DFT results

VCl$_3$ (R$\bar{3}$, rhombohedral) by r2SCAN+rVV10 => density 2.92 g/cm³, energy above competing phases -52 meV/atom, cohesive energy 3.91 eV/atom [measured: density 2.87 g/cm³ (X-ray density), cohesive energy 3.76 eV per atom (heats of formation)]
Au$_2$InGa$_2$ (P6$_3$/mmc, hexagonal) by DFT-r2SCAN => density 10.68 g/cm³, energy above competing phases -18 meV/atom, cohesive energy 3.25 eV/atom, states at Fermi level 0.32 per eV per atom
CuOsO$_3$ (R$\bar{3}$, rhombohedral) by DFT-r2SCAN => density 9.17 g/cm³, cohesive energy 4.93 eV/atom
Li$_2$BaSnS$_4$ (I$\bar{4}$2m, tetragonal) by DFT-PBE => density 3.40 g/cm³, cohesive energy 3.83 eV/atom [measured: density 3.52 g/cm³ (tetragonal, calculated from X-ray cell)]
Ca$_3$MnSbF$_5$ (P4/nmm, tetragonal) by r2SCAN+U => density 4.02 g/cm³, energy above competing phases 1 meV/atom
zavaritskite (BiOF) by DFT-r2SCAN => density 8.86 g/cm³, energy above competing phases 20 meV/atom [measured: density 9.21 g/cm³ (zavaritskite, from X-ray cell)]
V$_6$P$_2$N (P$\bar{6}$2m, hexagonal) by DFT-r2SCAN => density 6.22 g/cm³, energy above competing phases 166 meV/atom, cohesive energy 5.18 eV/atom, states at Fermi level 0.39 per eV per atom
Cs$_2$Se$_3$ (Cmc2$_1$, orthorhombic) by DFT-PBE => density 4.10 g/cm³, energy above competing phases -28 meV/atom, cohesive energy 2.70 eV/atom
CuFeCl$_4$ (Cmcm, orthorhombic) by r2SCAN+U+rVV10 => density 3.38 g/cm³
MnNiGe (P-62m) by DFT-PBE => density 7.82 g/cm³, energy above competing phases 8 meV/atom, cohesive energy 4.36 eV/atom, states at Fermi level 0.49 per eV per atom
KAg3S2 (Fd-3m) by r2SCAN+rVV10 => density 5.24 g/cm³, energy above competing phases 21 meV/atom, cohesive energy 3.24 eV/atom
PrOI (P4/nmm, tetragonal) by DFT-PBE => density 5.32 g/cm³, energy above competing phases -180 meV/atom
Li2AlMoO4 (Cmc21) by r2SCAN+U => density 4.62 g/cm³, energy above competing phases 60 meV/atom
BaN$_2$ (I4/mmm, tetragonal) by DFT-r2SCAN => density 4.90 g/cm³, cohesive energy 4.55 eV/atom, states at Fermi level 0.086 per eV per atom
CsLi$_3$Hg$_2$S$_4$ (Cmme, orthorhombic) by r2SCAN+rVV10 => density 4.97 g/cm³, energy above competing phases 96 meV/atom, cohesive energy 2.89 eV/atom
Na$_7$Fe$_3$O$_{10}$ (C2/m, monoclinic) by r2SCAN+U => density 3.75 g/cm³
EuBi2O4Br (P4/mmm) by DFT-r2SCAN => density 8.33 g/cm³, energy above competing phases -87 meV/atom, cohesive energy 4.39 eV/atom
RbRuBrF$_5$ (Amm2, orthorhombic) by r2SCAN+rVV10 => density 3.81 g/cm³, energy above competing phases 47 meV/atom, cohesive energy 3.78 eV/atom
Au2Sn4P3 (R-3m) by DFT-r2SCAN => density 7.85 g/cm³, energy above competing phases 54 meV/atom, cohesive energy 3.38 eV/atom, states at Fermi level 0.26 per eV per atom
Li$_2$NiO$_3$ (C2/m, monoclinic) by r2SCAN+U => density 4.24 g/cm³, energy above competing phases -43 meV/atom
ScVN2 (P63/mmc) by DFT-r2SCAN => density 5.31 g/cm³, energy above competing phases 70 meV/atom, cohesive energy 6.27 eV/atom
alpha-SnO (P4/nmm, tetragonal) by r2SCAN+rVV10 => density 6.52 g/cm³, energy above competing phases 39 meV/atom, cohesive energy 4.58 eV/atom, states at Fermi level 0.02 per eV per atom [measured: density 6.446 g/cm³ (tetragonal, 273 K), cohesive energy 833 kJ/mol, or 4.32 eV per atom (heats of formation)]
B2 YZn by DFT-r2SCAN => density 5.65 g/cm³, cohesive energy 3.19 eV/atom, states at Fermi level 0.92 per eV per atom
NaLiTa$_2$O$_6$ (Immm, orthorhombic) by DFT-PBEsol => density 7.26 g/cm³